DFT results

Formula; System; Functional; Remark; Result
amorphous In-Ga-Zn oxide (In:Ga:Zn = 3:2:1); O atom (bonded to 2 Ga and 2 Zn at 1.90 to 2.05 Å), defect-free, quenched sample 2; r2SCAN; "such values missed their lab check; a learned potential made the glass"; "quadrupole coupling C_Q of ¹⁷O 2.59 MHz; field-gradient asymmetry η 0.31"
a-InGaZnO4 (low density, 5.53 g/cc); "O atom (bonded to 1 In, 1 Ga and 2 Zn; 2.51 Å from the defect) at an O vacancy holding one H (charge +1; as H on metal; the missing O was bonded to 2 In, 1 Ga and 1 Zn; nearest metals Ga at 1.7 Å, Zn at 2.0 Å, In at 2.6 Å, In at 2.9 Å and Ga at 3.2 Å)"; r2SCAN; "such values missed their lab check; a learned potential made the glass"; "quadrupole coupling C_Q of ¹⁷O -3.33 MHz; field-gradient asymmetry η 0.84"
In-Ga-Zn oxide (amorphous, 5:1:6 metal atomic ratio); "O atom (bonded to 3 In and 1 Zn; 3.88 Å from the defect) at an O vacancy holding one H (charge +1; as H on metal; the missing O was bonded to 4 In; nearest metals In at 1.9 Å, In at 2.3 Å, In at 2.3 Å, In at 2.4 Å and In at 3.8 Å)"; HSE06 on r²SCAN geometries; "such values missed their lab check; a learned potential made the glass"; quadrupole coupling C_Q of ¹⁷O -0.60 MHz
In-Ga-Zn oxide (amorphous, 4:1:1 metal atomic ratio); O atom (bonded to 2 In and 1 Ga at 1.91 to 2.13 Å), undefected host, quenched structure no. 4; HSE06 on r²SCAN geometries; "such values missed their lab check; a learned potential made the glass"; quadrupole coupling C_Q of ¹⁷O 4.80 MHz
In-Ga-Zn oxide (amorphous, 1:2:1 metal atomic ratio); "O atom (bonded to 2 In and 1 Ga; 2.74 Å from the defect) at interstitial H (charge -1; as H on metal; nearest metals In at 1.8 Å, Ga at 2.2 Å, Ga at 2.7 Å, Zn at 3.1 Å and In at 3.1 Å)"; LAK on r²SCAN geometries; "such values missed their lab check; a learned potential made the glass; usually not the lowest form at this charge; the sign means little, as η is near 1"; quadrupole coupling C_Q of ¹⁷O -4.29 MHz
amorphous In-Ga-Zn oxide (In:Ga:Zn = 1:1:2); "O atom (bonded to 1 In, 1 Ga and 2 Zn; 2.68 Å from the defect) at an O vacancy holding one H (charge -1; as H on metal; the missing O was bonded to 1 In and 2 Zn; nearest metals Zn at 1.6 Å, Zn at 1.9 Å, In at 2.0 Å, Zn at 3.0 Å and Zn at 3.1 Å)"; LAK on r²SCAN geometries; "such values missed their lab check; a learned potential made the glass; it may ionize in a larger cell; metals trap two of the electrons, and in HSE06 such forms are almost never as stable as charge +1"; quadrupole coupling C_Q of ¹⁷O 2.26 MHz
amorphous oxide of In and Ga in the atomic ratio 1:1; "O atom (bonded to 2 In and 2 Ga; 3.77 Å from the defect) at interstitial H (charge +1; as a hydroxyl; nearest metals Ga at 2.4 Å, In at 2.7 Å, Ga at 2.8 Å, In at 2.9 Å and In at 3.1 Å)"; LAK on r²SCAN geometries; "such values missed their lab check; a learned potential made the glass; includes a lasting rearrangement of the glass"; quadrupole coupling C_Q of ¹⁷O 2.78 MHz
amorphous oxide of In and Zn in the atomic ratio 1:3; "O atom (bonded to 4 Zn; 3.92 Å from the defect) at interstitial H (charge -1; as a hydroxyl; nearest metals Zn at 2.2 Å, Zn at 2.3 Å, Zn at 2.4 Å, Zn at 2.6 Å and In at 2.8 Å)"; r2SCAN; "such values missed their lab check; a learned potential made the glass; it may ionize in a larger cell; metals trap two of the electrons, and in HSE06 such forms are almost never as stable as charge +1"; "quadrupole coupling C_Q of ¹⁷O -2.12 MHz; field-gradient asymmetry η 0.89"
amorphous oxide of In and Ga in the atomic ratio 1:2; "O atom (bonded to 2 In and 1 Ga; 3.27 Å from the defect) at interstitial H (charge +1; as a hydroxyl; nearest metals Ga at 2.5 Å, In at 2.6 Å, In at 2.6 Å, In at 2.9 Å and In at 2.9 Å)"; HSE06 on r²SCAN geometries; "such values missed their lab check; a learned potential made the glass; includes a lasting rearrangement of the glass"; quadrupole coupling C_Q of ¹⁷O 5.54 MHz
amorphous oxide of In and Zn in the atomic ratio 1:1; "O atom (bonded to 4 Zn; 2.98 Å from the defect) at an O vacancy (charge +2; the missing O was bonded to 2 In and 2 Zn; nearest metals Zn at 2.3 Å, In at 2.5 Å, In at 2.7 Å, Zn at 3.1 Å and Zn at 3.2 Å)"; LAK on r²SCAN geometries; "such values missed their lab check; a learned potential made the glass"; quadrupole coupling C_Q of ¹⁷O -1.85 MHz
amorphous In2O3; O atom (bonded to 3 In at 2.07 to 2.13 Å) (the lower in coupling of 2 such), defect-free, quenched sample 2; LAK on r²SCAN geometries; "such values missed their lab check; a learned potential made the glass"; quadrupole coupling C_Q of ¹⁷O 4.36 MHz
In-Ga-Zn oxide (amorphous, 5:1:3 metal atomic ratio); O atom (bonded to 2 In, 1 Ga and 1 Zn at 1.85 to 2.37 Å), undefected host, quenched structure no. 1; r2SCAN; "such values missed their lab check; a learned potential made the glass; the sign means little, as η is near 1"; "quadrupole coupling C_Q of ¹⁷O -1.11 MHz; field-gradient asymmetry η 0.90"
amorphous Ga2O3; "O atom (neighbours Ga at 1.78 Å (which has 4 O), Ga at 1.78 Å (4 O); 3.63 Å from the defect) at an O vacancy (charge 0; the missing O was bonded to 3 Ga; nearest metals Ga at 1.3 Å, Ga at 1.7 Å, Ga at 2.4 Å, Ga at 3.3 Å and Ga at 3.7 Å)"; r2SCAN; "such values missed their lab check; a learned potential made the glass"; "quadrupole coupling C_Q of ¹⁷O -4.64 MHz; field-gradient asymmetry η 0.83"
amorphous In-Ga-Zn oxide (In:Ga:Zn = 3:1:1); "O atom (bonded to 1 In, 1 Ga and 2 Zn; 2.91 Å from the defect) at an O vacancy holding one H (charge +1; as H on metal; the missing O was bonded to 3 In and 1 Ga; nearest metals Ga at 1.7 Å, In at 2.3 Å, In at 2.6 Å, In at 2.7 Å and In at 3.3 Å)"; LAK on r²SCAN geometries; "such values missed their lab check; a learned potential made the glass; the sign means little, as η is near 1"; quadrupole coupling C_Q of ¹⁷O -1.95 MHz
In-Ga-Zn oxide (amorphous, 4:2:3 metal atomic ratio); "O atom (bonded to 4 In; 2.44 Å from the defect) at an O vacancy holding two H (charge +2; as one H on metal and a hydroxyl; the missing O was bonded to 3 In; nearest metals In at 2.1 Å, In at 2.5 Å, Zn at 2.8 Å, In at 2.9 Å and Zn at 3.4 Å)"; r2SCAN; "such values missed their lab check; a learned potential made the glass"; "quadrupole coupling C_Q of ¹⁷O 2.81 MHz; field-gradient asymmetry η 0.83"
amorphous In-Ga-Zn oxide (In:Ga:Zn = 3:1:2); "O atom (bonded to 1 In and 3 Zn; to 1 In and 4 Zn without the defect; 2.72 Å from the defect) at an O vacancy holding two H (charge 0; as two H on metals; the missing O was bonded to 2 In, 1 Ga and 1 Zn; nearest metals In at 2.1 Å, In at 2.1 Å, Ga at 2.3 Å, Zn at 2.8 Å and Ga at 3.3 Å)"; r2SCAN; "such values missed their lab check; a learned potential made the glass; includes a lasting rearrangement of the glass; the sign means little, as η is near 1"; "quadrupole coupling C_Q of ¹⁷O 2.35 MHz; field-gradient asymmetry η 0.98"
In-Ga-Zn oxide (amorphous, 2:1:1 metal atomic ratio); O atom (bonded to 2 In and 2 Zn at 2.04 to 2.15 Å), undefected host, quenched structure no. 4; r2SCAN; "such values missed their lab check; a learned potential made the glass; the sign means little, as η is near 1"; "quadrupole coupling C_Q of ¹⁷O -3.71 MHz; field-gradient asymmetry η 0.99"
amorphous Ga-Zn oxide (Ga:Zn = 1:5); "O atom (bonded to 2 Ga and 2 Zn; 3.09 Å from the defect) at an O vacancy (charge 0; the missing O was bonded to 1 Ga and 3 Zn; nearest metals Zn at 1.3 Å, Zn at 1.6 Å, Zn at 1.8 Å, Ga at 2.3 Å and Zn at 3.3 Å)"; HSE06 on r²SCAN geometries; "such values missed their lab check; a learned potential made the glass"; quadrupole coupling C_Q of ¹⁷O 3.36 MHz
amorphous oxide of Ga and Zn in the atomic ratio 1:2; "O atom (bonded to 3 Zn; to 4 Zn without the defect; 3.18 Å from the defect) at an O vacancy (charge +2; the missing O was bonded to 2 Ga and 2 Zn; nearest metals Zn at 1.6 Å, Zn at 2.1 Å, Ga at 2.4 Å, Ga at 2.9 Å and Zn at 3.1 Å)"; LAK on r²SCAN geometries; "such values missed their lab check; a learned potential made the glass; includes a lasting rearrangement of the glass"; quadrupole coupling C_Q of ¹⁷O 4.68 MHz
amorphous oxide of In and Ga in the atomic ratio 2:1; O atom (bonded to 4 In at 2.12 to 2.33 Å), undefected host, quenched structure no. 1; HSE06 on r²SCAN geometries; "such values missed their lab check; a learned potential made the glass; the sign means little, as η is near 1"; quadrupole coupling C_Q of ¹⁷O -1.64 MHz
amorphous oxide of In and Zn in the atomic ratio 2:1; "O atom (bonded to 2 In and 1 Zn; 3.46 Å from the defect) at interstitial H (charge -1; as a hydroxyl; nearest metals In at 2.3 Å, Zn at 2.3 Å, In at 2.4 Å, In at 2.5 Å and In at 2.9 Å)"; r2SCAN; "such values missed their lab check; a learned potential made the glass; it may ionize in a larger cell; metals trap two of the electrons, and in HSE06 such forms are almost never as stable as charge +1; includes a lasting rearrangement of the glass"; "quadrupole coupling C_Q of ¹⁷O 2.63 MHz; field-gradient asymmetry η 0.54"
amorphous oxide of In and Ga in the atomic ratio 1:5; "O atom (neighbours Ga at 1.83 Å (which has 4 O), Ga at 1.90 Å (4 O), Ga at 2.01 Å (4 O); 2.27 Å from the defect) at an O vacancy holding one H (charge +1; as H on metal; the missing O was bonded to 3 Ga; nearest metals Ga at 1.8 Å, Ga at 1.8 Å, Ga at 2.2 Å, Ga at 3.5 Å and Ga at 3.9 Å)"; HSE06 on r²SCAN geometries; "such values missed their lab check; a learned potential made the glass"; "quadrupole coupling C_Q of ¹⁷O 5.68 MHz; field-gradient asymmetry η 0.61"
In-Ga-Zn oxide (amorphous, 2:1:3 metal atomic ratio); O atom (bonded to 2 Ga and 1 Zn at 1.82 to 1.98 Å), undefected host, quenched structure no. 2; r²SCAN with semicore states; "such values missed their lab check; a learned potential made the glass"; quadrupole coupling C_Q of ¹⁷O 4.41 MHz
In-Ga-Zn oxide (amorphous, 1:3:2 metal atomic ratio); "O atom (bonded to 2 Ga and 1 Zn; 2.93 Å from the defect) at an O vacancy (charge 0; the missing O was bonded to 2 Ga and 1 Zn; nearest metals Ga at 1.5 Å, Ga at 1.8 Å, Zn at 2.7 Å, Ga at 3.4 Å and Zn at 3.5 Å)"; LAK on r²SCAN geometries; "such values missed their lab check; a learned potential made the glass"; quadrupole coupling C_Q of ¹⁷O 5.64 MHz